First-principles data

With MS-B86bl, we obtain for an O-on-N substitution (site 3 of 3) in Al2Ga4N5P (R3) (1 in 10) a M_tot per cell of 0.904 μB and a maximum local spin moment of 0.115 μB. Calculations on a Pb-on-Mg substitution in β-Mg2Si (1 in 16) with DFT-HSE06 yield a calculated E_gap (HOMO-LUMO) of 0.000 eV. Calculations on a two-dimensional (2D) nanosheet of SnS2 (R-3m) (2 layers) with DFT (LDA) yield an E_vac − E_CBM of 5.53 eV. When SnS2 (P-3m1) is measured, the electron affinity is 4.2 eV. Calculations on a neutral In interstitial in Y2ScInN4 (Pmm2) (32-atom cell, from the pure elements) with MACE-MPA-0+D3(BJ) (machine-learned potential) yield an E_f of 7.70 eV. With PET-OMat-S (machine-learned potential), we obtain for a neutral vacant Mg site (next to 3 S and 1 Se) in Cd2Mg2S3Se (Cm) (32-atom cell, from the pure elements) an E_f of 4.37 eV. Calculations on neutral antisite Ni on the Cu sublattice (site 3 of 3) in Cu5NiPt2 (Pbam) (32-atom cell) with DFT-HSE06 yield a DOS within ~0.4 eV of EF of 0.399 states/eV per atom. Calculations on a Ge-on-Ga substitution in GaIn3As4 (Amm2) (1 in 4) with DFT-PBEsol yield a calculated E_gap (HOMO-LUMO) of 0.000 eV. Calculations on Al2AsSb (Pmc21) with r2SCAN+D3(BJ) yield a me* of 0.20 mₑ. Calculations on a neutral Mn vacancy in HMnCl3 (P-1) (30-atom cell, from the pure elements) with rVV10 (remark: not the ground state) yield an E_f of 1.98 eV. With PET-MAD-S 1.6 (machine-learned potential), we obtain for CsClF6 (R-3m) an atomic volume of 17.5 Å³ per atom. Calculations on a (010)-oriented surface of WHf3C4 (C2/m) (8.0 Å film) with HISS yield a workfunction of 3.37 eV. With DFT-PBEsol, we obtain for a (100)-oriented surface of CoAc4Cl5 (Immm) (8.0 Å film) a workfunction of 2.82 eV. Calculations on a (10-10)-oriented surface of GaAg2Ca (R-3m) (7.8 Å film) with DFT-r2SCAN yield a workfunction of 3.59 eV. With DFT-HSE06, we obtain for Li3AgLu4Te8 (P-3m1) an enthalpy of formation of -1.36 eV/atom. Calculations on a P-on-N substitution (site 2 of 2) in Ti3Hf2N4 (P-3m1) (1 in 16) with OFR2 yield a DOS within ~0.4 eV of EF of 0.445 states/eV per atom. Calculations on the (110) surface of SrCaSn (F-43m) (8.2 Å film) with DFT-r2SCAN yield an E_vac − E_CBM of 3.01 eV. With DFT-r2SCAN, we obtain for a (110)-oriented surface of HgMnK2Cl6 (P-1) (7.2 Å film) (remark: not the ground state) a magnetization M of 0.50 μ_B/atom. With SevenNet-l3i5+D3(BJ) (machine-learned potential), we obtain for a (001)-oriented surface of Bi2CaO4 (C2/m) (18.3 Å film) a γ_surf of 0.41 J/m². Calculations on PtSnTe (Pca21) with DFT-PBEsol yield a compression modulus of 112 GPa. Calculations on a two-dimensional (2D) nanosheet of Ga2RaBr6 (R3) (1 layer) with PET-MAD-S 1.6+D3(BJ) (machine-learned potential) yield an energy of cleavage of 0.20 J/m². Calculations on a neutral vacant Ag site (site 2 of 2) in Ag3Au2 (C2/m) (30-atom cell) with DFT-r2SCAN yield a DOS within ~0.4 eV of EF of 0.241 states/eV per atom. Calculations on a neutral vacant Sr site (next to 4 Ag and 3 Ga) in GaAgSr2 (P2_1/m) (32-atom cell, from the pure elements) with r2SCAN+SOC (remark: doubtful: it includes the strain energy of another functional's geometry) yield an E_f of 1.97 eV. With DFT-HSE06, we obtain for an Ag-on-Cu substitution in delafossite AlCuO2 (R-3m) (1 in 16) a calculated width of the largest electronic gap close to EF of 3.421 eV and a calculated E_gap (HOMO-LUMO) of 3.421 eV. Calculations on a (110)-oriented surface of Cu3FeZr4 (P4/mmm) (6.8 Å film) with DFT-HSE06 yield a DOS within ~0.2 eV of EF of 0.548 states/eV per atom, a spin polarisation near the Fermi level of 15.32 % and a maximum local spin moment of 2.355 μB.